Simulation summary

Q: What does r2SCAN+rVV10 give for V3Tc3MnRu [R3m]?
A: The density ρ is 9.30 g cm⁻³, the E_compound − E_competing phases is 18 meV per atom, the atomisation energy per atom is 5.96 eV atom⁻¹ and the electronic density of states at the Fermi level N(EF) is 0.58 per eV per atom.

Task: estimate the r2SCAN+rVV10 result for NiGa2Sb3 [R3m].
Answer: density ρ 6.33 g cm⁻³, E_compound − E_competing phases 257 meV per atom, atomisation energy per atom 3.20 eV atom⁻¹ and electronic density of states at the Fermi level N(EF) 0.38 per eV per atom

Task: estimate the r2SCAN+rVV10 result for tetragonal intermetallic NaAlBi2 [P-421m, tetragonal] (spin polarization neglected).
Answer: density ρ 5.48 g cm⁻³ and atomisation energy per atom 2.60 eV atom⁻¹

Task: estimate the r2SCAN+rVV10 result for PdCu2Sb2 [P63/mmc].
Answer: density ρ 8.77 g cm⁻³, E_compound − E_competing phases 50 meV per atom, atomisation energy per atom 3.82 eV atom⁻¹ and electronic density of states at the Fermi level N(EF) 0.32 per eV per atom

Q: What does r2SCAN give for monoclinic Cu1 Hg1 O5 S1 [C2/c, monoclinic]?
A: The density ρ is 6.14 g cm⁻³ and the atomisation energy per atom is 3.69 eV atom⁻¹.

Task: estimate the HSE06 result for monoclinic Ge1 K10 Mg1 S20 Sc8 [P2, monoclinic].
Answer: density ρ 2.71 g cm⁻³ and E_compound − E_competing phases 47 meV per atom

Q: What does r2SCAN+rVV10 give for defect stannite ZnGa2Se4 [I-42m]?
A: The density ρ is 5.24 g cm⁻³, the E_compound − E_competing phases is 7 meV per atom and the atomisation energy per atom is 3.40 eV atom⁻¹.
Experiment gives ZnGa2Se4 (defect chalcopyrite, I-4) a density of 5.21 g/cm³ (structure type marked uncertain).

Q: What does r2SCAN+U give for monoclinic scandium tantalum oxide (ScTaO3) [C2, monoclinic] (spin polarization neglected)?
A: The density ρ is 7.94 g cm⁻³.

Q: What does r2SCAN give for TiSi2N4 [Pnma]?
A: The density ρ is 3.49 g cm⁻³, the E_compound − E_competing phases is 52 meV per atom and the atomisation energy per atom is 6.11 eV atom⁻¹.

Q: What does r2SCAN+rVV10 give for monoclinic Au1 Ge1 P1 [P21/c, monoclinic]?
A: The density ρ is 8.47 g cm⁻³, the E_compound − E_competing phases is -86 meV per atom and the atomisation energy per atom is 3.97 eV atom⁻¹.

Q: What does r2SCAN give for tetragonal calcium tin oxide (Ca9Sn3O) [P4/mmm, tetragonal]?
A: The density ρ is 3.37 g cm⁻³, the E_compound − E_competing phases is 40 meV per atom and the atomisation energy per atom is 3.42 eV atom⁻¹.

Task: estimate the r2SCAN+rVV10 result for CdSn2As2 [C2].
Answer: density ρ 5.66 g cm⁻³, E_compound − E_competing phases 15 meV per atom, atomisation energy per atom 3.01 eV atom⁻¹ and electronic density of states at the Fermi level N(EF) 0.00 per eV per atom